| compound | system | functional | W–O distance (terminal oxo) [Å] | W–O(hydroxide) bond distance [Å] | minimum W–O(H2O) bond distance [Å] | longest W–O(aqua) distance [Å] |
|---|---|---|---|---|---|---|
| aqueous [WO2(OH)(H2O)3]⁺ | distorted octahedral, singlet | B3LYP-D4/C-PCM with no outer waters | 1.725 | 1.892 | 2.171 | 2.277 |